Simulation summary

ScAlGe (Cmcm) was studied in r2SCAN meta-GGA, where its density equals 4.48 g/cc, its formation energy ΔEcp relative to the most competing phases equals -23 meV/atom, its cohesion energy equals 4.47 eV per atom and its N(EF) equals 0.31 per eV per atom. Within r2SCAN meta-GGA, spinel Ni3O4 is found to have a density of 5.98 g/cc, a formation energy ΔEcp relative to the most competing phases of -19 meV/atom, a cohesion energy of 4.74 eV per atom and a N(EF) of 0.45 per eV per atom. Zr2AlN MAX phase was studied in r2SCAN meta-GGA, where its density equals 5.65 g/cc, its formation energy ΔEcp relative to the most competing phases equals 57 meV/atom, its cohesion energy equals 6.14 eV per atom and its N(EF) equals 0.37 per eV per atom. Pd3S8 (R-3) was studied in r2SCAN meta-GGA, where its density equals 4.74 g/cc, its formation energy ΔEcp relative to the most competing phases equals 57 meV/atom, its cohesion energy equals 3.49 eV per atom and its N(EF) equals 0.39 per eV per atom. ScAsO3 (P21/m) was studied in r2SCAN meta-GGA, where its density equals 3.42 g/cc, its formation energy ΔEcp relative to the most competing phases equals 56 meV/atom and its cohesion energy equals 5.59 eV per atom. Within r2SCAN+U+rVV10, Cu2VO3(PO4) (Cm) is found to have a density of 4.34 g/cc and a formation energy ΔEcp relative to the most competing phases of 27 meV/atom. RbScO2 (P63/mmc) was studied in r2SCAN meta-GGA, where its density equals 4.58 g/cc and its formation energy ΔEcp relative to the most competing phases equals -24 meV/atom. La2Ir2Ga (C2/c) was studied in r2SCAN meta-GGA, where its density equals 10.95 g/cc, its formation energy ΔEcp relative to the most competing phases equals -21 meV/atom, its cohesion energy equals 5.84 eV per atom and its N(EF) equals 0.44 per eV per atom. B2 IrAl (Pm-3m) was studied in r2SCAN meta-GGA, where its density equals 13.60 g/cc, its cohesion energy equals 6.39 eV per atom and its N(EF) equals 0.184 per eV per atom. Experiment gives it a density of 13.709 g/cm³ (X-ray). Within r2SCAN+rVV10, YTi3N4 (Pm-3m) is found to have a density of 5.58 g/cc, a formation energy ΔEcp relative to the most competing phases of 253 meV/atom, a cohesion energy of 6.56 eV per atom and a N(EF) of 0.43 per eV per atom. SrCO2 (Imm2) was studied in r2SCAN meta-GGA, where its density equals 3.49 g/cc and its cohesion energy equals 5.63 eV per atom. Within r2SCAN+rVV10, pyrochlore neodymium zirconate is found to have a density of 6.35 g/cc and a formation energy ΔEcp relative to the most competing phases of -29 meV/atom. In the lab, it shows a density of 6270 kg/m³. Within GGA-PBEsol, Ni2Ga2Ge (P-3m1) is found to have a density of 8.02 g/cc, a formation energy ΔEcp relative to the most competing phases of 34 meV/atom and a N(EF) of 0.24 per eV per atom. Mg8B56O (Pmm2) (no spin) was studied in r2SCAN meta-GGA, where its density equals 2.64 g/cc and its cohesion energy equals 5.78 eV per atom. Within r2SCAN meta-GGA, NiAs2O6 (P-31m) is found to have a density of 5.79 g/cc, a formation energy ΔEcp relative to the most competing phases of -47 meV/atom and a cohesion energy of 4.36 eV per atom. Within r2SCAN meta-GGA, Fe13Co3 (P4/mmm) is found to have a density of 8.16 g/cc, a formation energy ΔEcp relative to the most competing phases of 6 meV/atom, a cohesion energy of 4.77 eV per atom and a N(EF) of 0.45 per eV per atom. NaNd2OsO6 (P21/c) was studied in r2SCAN+rVV10, where its density equals 7.71 g/cc and its formation energy ΔEcp relative to the most competing phases equals -32 meV/atom. MgHfCu4 (F-43m) was studied in r2SCAN meta-GGA, where its density equals 8.96 g/cc, its formation energy ΔEcp relative to the most competing phases equals 8 meV/atom, its cohesion energy equals 4.09 eV per atom and its N(EF) equals 0.28 per eV per atom. Within r2SCAN+rVV10, La4Bi2O (Cmcm) (no spin) is found to have a density of 7.93 g/cc, a cohesion energy of 5.19 eV per atom and a N(EF) of 1.174 per eV per atom. Within r2SCAN+rVV10, Ca3PbTe4 (Cmmm) is found to have a density of 5.29 g/cc, a formation energy ΔEcp relative to the most competing phases of 16 meV/atom and a cohesion energy of 4.01 eV per atom. EuMg2As2 (P-3m1) was studied in r2SCAN meta-GGA, where its density equals 4.80 g/cc, its formation energy ΔEcp relative to the most competing phases equals -131 meV/atom, its cohesion energy equals 3.42 eV per atom and its N(EF) equals 0.09 per eV per atom. Within r2SCAN meta-GGA, Mg17GaAl11 (Cm) is found to have a density of 2.27 g/cc, a formation energy ΔEcp relative to the most competing phases of 5 meV/atom, a cohesion energy of 2.49 eV per atom and a N(EF) of 0.32 per eV per atom. Within r2SCAN+rVV10, tin(IV) fluoride (I4/mmm) is found to have a density of 5.11 g/cc and a cohesion energy of 4.08 eV per atom. In experiments on it, the density is 4.78 g/cm³ (292 K) and the cohesive energy is 3.69 eV per atom (heats of formation). Zr2TlN (P63/mmc) was studied in r2SCAN meta-GGA, where its density equals 9.41 g/cc, its formation energy ΔEcp relative to the most competing phases equals -23 meV/atom, its cohesion energy equals 5.68 eV per atom and its N(EF) equals 0.43 per eV per atom. In experiments on Zr2TlN (P63/mmc), the density is 9.6 g/cm³ (M2AX (211 MAX phase), theoretical density from lattice parameters). Na6MnTe4 (P63mc) was studied in r2SCAN+rVV10, where its density equals 3.54 g/cc, its formation energy ΔEcp relative to the most competing phases equals 6 meV/atom and its cohesion energy equals 2.86 eV per atom. Within r2SCAN+rVV10, WGa31Sb8As24 (R3m) is found to have a density of 5.53 g/cc, a formation energy ΔEcp relative to the most competing phases of 80 meV/atom, a cohesion energy of 3.39 eV per atom and a N(EF) of 0.02 per eV per atom. Within HSE06 hybrid DFT, Gd7Ni8SbO16 (C2/m) is found to have a density of 6.28 g/cc and a formation energy ΔEcp relative to the most competing phases of 220 meV/atom. Within r2SCAN meta-GGA, Zn3Mn9O16 (P-4m2) is found to have a density of 5.18 g/cc, a formation energy ΔEcp relative to the most competing phases of 1 meV/atom and a cohesion energy of 4.83 eV per atom. LaInS3 (Pnma) was studied in r2SCAN meta-GGA, where its density equals 5.22 g/cc, its formation energy ΔEcp relative to the most competing phases equals 20 meV/atom and its cohesion energy equals 4.66 eV per atom. Measurements on LaInS3 (orthorhombic, Pbam) find a density of 4.58 g/cm³ (X-ray density). Y4AgTe (P21/m) was studied in r2SCAN+rVV10, where its density equals 5.92 g/cc, its formation energy ΔEcp relative to the most competing phases equals 35 meV/atom, its cohesion energy equals 4.45 eV per atom and its N(EF) equals 0.60 per eV per atom. zinc ultraphosphate (P-1) was studied in r2SCAN meta-GGA, where its density equals 3.05 g/cc, its formation energy ΔEcp relative to the most competing phases equals -3 meV/atom and its cohesion energy equals 5.07 eV per atom. Within r2SCAN+rVV10, Sc3PN (Cmcm) is found to have a density of 3.82 g/cc, a formation energy ΔEcp relative to the most competing phases of 43 meV/atom, a cohesion energy of 5.79 eV per atom and a N(EF) of 0.49 per eV per atom.